First-principles data

Calculations on hexagonal GaTi3N2 (space group P63/mmc) with r2SCAN yield a length of lattice vector a of 2.999 Å and a unit cell dimension c of 18.11 Å.

With PBEsol, we obtain for In_{Mg} in tetragonal Co2MgP2 (space group I4/mmm) (on 1 of 5 sublattice sites) an energy of substitution of 1.86 eV.